First-principles data

Calculations on the neutral V_{Pd} defect (site 4 of 5) in tetragonal WPd12In3 (P4/mmm) (32-atom supercell, referenced to the pure elements) with HSE06 hybrid DFT (remark: doubtful: it includes the strain energy of another functional's geometry) yield a formation energy E_f of 2.07 eV.